Within r2SCAN ΔSCF on r2SCAN+rVV10 geometries, a surface Al atom (bonded to 3 N, and to N of the adsorbate; 0.1 Å above the adsorbate-free surface's top heavy atom) beside intact adsorbed SiMe3(NMe2) on clean AlN(10-10) (adsorbed at an areal density of 1.08/nm²) (remark: its lab check passed, but had no case like this; at best metastable, as a reacted form is lower) is found to have a binding energy offset of the aluminum 2p3/2 photoemission peak from the substrate's own peak of 0.41 eV, an initial-state component of the Al 2p3/2 binding energy shift with respect to the substrate line of 0.32 eV and a screening component of the substrate-referenced aluminum 2p3/2 binding-energy shift of 0.09 eV.
Within HSE06 hybrid DFT, N on O's site in amorphous Ga-Zn oxide (Ga:Zn = 1:1) (at an O site originally bonded to Ga at 1.88 Å, Ga at 1.88 Å, Ga at 1.97 Å) (remark: a learned potential made the glass; not checked against measurements, and a related check on crystals missed; a single hole may be bound too weakly; one site in one model) is found to have an effective electron correlation energy (U) of 0.37 eV.
Se_O in α-Al2O3 (net spin 1 μB at charge +3 and 0 μB at charge +2, in a metastable form at charge +3 and +2) was studied in HSE06 hybrid DFT (remark: one charge is never the lowest (negative U); one vibration describes it poorly; such barriers missed their lab check, and real ones can be far lower), where its Marcus-theory energy barrier to electron capture, initial charge +3 equals 1.39 eV, its classical h⁺ capture barrier (CCD curve crossing, q_initial = +2) equals 0.17 eV and its hole capture barrier from Marcus theory (initial charge state +2) equals 0.02 eV.
A surface Ir atom (bonded to 9 Ir, and to N of the adsorbate; 0.1 Å above the adsorbate-free surface's top heavy atom; one of 3 alike) beside intact adsorbed NO on bare (111)-oriented iridium surface (adsorbed at an areal density of 0.98/nm²) was studied in r2SCAN ΔSCF on r2SCAN+rVV10 geometries, where its Fermi-referenced Ir 4f7/2 XPS binding energy calibrated to a single measured peak equals 60.52 eV, its binding energy offset of the iridium 4f7/2 photoemission peak from the substrate's own peak equals -0.29 eV, its initial-state component of the Ir 4f7/2 binding energy shift with respect to the substrate line equals -0.33 eV and its screening component of the substrate-referenced iridium 4f7/2 binding-energy shift equals 0.04 eV.
The etch step (*Ge)(*GeH)(*Si)Si(OH) + H2O(g) → (*Ge)(*GeH)Si(OH)2 + *SiH (H2O breaking the Si-Si back bond) on H-terminated Si0.5Ge0.5(100)-(2×1) with one H per dimer atom (reacting Si initially bonded to O (1.66 Å), Si (2.36 Å), Ge (2.40 Å) and Ge (2.47 Å), breaking the 2.36 Å bond, cell area 1.22 nm²) was studied in HSE06-D3(BJ)//r2SCAN+rVV10 with a ωB97M-V cluster correction (remark: r2SCAN+rVV10 missed its lab check on barriers; one random arrangement of the alloy), where its ΔE‡ relative to the adsorbed reactants equals 1.62 eV, its E(TS) − E(separated reactants) equals 1.16 eV and its backward barrier equals 1.69 eV.
Within DD-PBE0 on HSE06 geometries, the (Sb_Si–C_i) defect complex in Si (charge 0, spin 1/2, about Cs symmetry, nucleus: C with 3 Si at 1.77 to 1.80 Å, part of the defect, 1.77 Å from the atom with the most spin) is found to have a ∫(ρ↑ − ρ↓) dV over the atom's Voronoi cell of 0.011 electrons.
Within ωB97M-V//PBE0-D3(BJ), the gas-phase reaction Fe(PF3)5 → Fe(PF3)4 + PF3 (remark: this method missed its lab check) is found to have a BDE_298 of 153.0 kJ mol⁻¹, a Δ_rG (298 K, 1 bar) of 86 kJ mol⁻¹, a Δ_rG (500 K, 1 bar) of 41 kJ mol⁻¹ and a Δ_rG (700 K, 1 bar) of -3 kJ mol⁻¹.
Within a collision-limit estimate on CCSD(T)//PBE0-D3(BJ), the gas-phase reaction Ta(SiH3)Cl4 → Ta(SiH3)Cl3 + Cl (remark: not checked against measurements) is found to have a log10(k∞,max/s⁻¹) at 200 °C of -24.0, a log10(k∞,max/s⁻¹) at 300 °C of -16.9 and a log10(k∞,max/s⁻¹) at 400 °C of -11.9.